Crystal & Case & Functional & Remark & Result \\
\hline
H-passivated Si(111) with a single H on every outermost Si atom & reaction Si-H* + BCl3 → Si-BCl2* + HCl (ligand exchange on a hydrogen-ended surface), 1.15 nm² cell & HSE06-D3(BJ)//r2SCAN+rVV10 & not checked against measurements & adsorption energy before reaction (negative if bound) -0.34 eV; reaction energy (from the separated reactants to the separated products) 0.47 eV; reaction energy (from the separated reactants to the adsorbed products, before desorption) 0.29 eV; desorption energy of the gaseous product 0.18 eV \\
hydroxylated (101) surface of α-cristobalite SiO₂, 4.9 OH nm⁻², all single silanols & reaction OH* + MeSO3H → O3SMe* + H2O (surface group's replacement), 1.63 nm² cell & RPBE//r2SCAN+rVV10 & not checked against measurements & adsorption energy before reaction (negative if bound) -0.48 eV; reaction energy (from the separated reactants to the separated products) 0.00 eV; reaction energy (from the separated reactants to the separated products, at the best site found) 0.02 eV; reaction energy (from the separated reactants to the adsorbed products, before desorption) -0.16 eV; desorption energy of the gaseous product 0.17 eV \\